First-principles data

Task: estimate the r2SCAN+rVV10 result for a single W adatom on Ta(110) with 0.25 ML Au substituted into the top layer (remark: the added element's arrangement is assumed).
Answer: shortest interatomic distance to Ta at the top of the lowest hopping barrier 2.37 angstrom, adatom height at the transition state of the easiest hop, relative to the clean surface's outermost atom 1.74 angstrom, net atomic charge from Bader analysis at the saddle of the easiest hop -0.21 e and abs(m_s) of the adatom from Hirshfeld partitioning, saddle point of the lowest-barrier hop 0.00 μ_B

Task: estimate the r2SCAN+rVV10 result for a lone Au ad-atom directly on TaC(100), with no layer in between.
Answer: adatom–Ta bond length (shortest) at the most stable site 2.80 angstrom, height above the topmost atom of the clean surface at the most stable adsorption site 2.23 angstrom, Bader charge at the preferred adsorption site -0.52 e and absolute value of the Hirshfeld-projected spin moment on the adatom, most stable site 0.00 μ_B

Task: estimate the rev-vdW-DF2 result for one H adatom on bare c-TaN(100) (distorted) (remark: a soft, vacancy-free slab, unlike the real crystal).
Answer: shortest interatomic distance to Ta at the top of the lowest hopping barrier 2.08 angstrom, adatom height at the transition state of the easiest hop, relative to the clean surface's outermost atom 1.11 angstrom, net atomic charge from Bader analysis at the saddle of the easiest hop -0.46 e and abs(m_s) of the adatom from Hirshfeld partitioning, saddle point of the lowest-barrier hop 0.00 μ_B